DFT results

compound & symmetry & method & result \\
\hline
LaMg$_{11}$Rh & C2/m, No. 12 & r2SCAN meta-GGA & nearest-neighbour bond length d(Mg–Rh) 2.78 Å; shortest Mg–Mg bond length 2.84 Å; nearest-neighbour bond length d(La–Mg) 3.55 Å \\
HfCuGa & P6$_{3}$mc, No. 186 & r2SCAN meta-GGA & nearest-neighbour bond length d(Cu–Ga) 2.46 Å; nearest-neighbour bond length d(Hf–Cu) 2.70 Å \\
V12RuSi3 & Pmmm & r2SCAN meta-GGA & shortest V–V bond length 2.27 Å; nearest-neighbour bond length d(V–Si) 2.60 Å; nearest-neighbour bond length d(V–Ru) 2.61 Å \\
ScPdAg & Cmcm, No. 63 & r2SCAN meta-GGA & shortest Ag–Ag bond length 2.79 Å; nearest-neighbour bond length d(Sc–Pd) 2.79 Å \\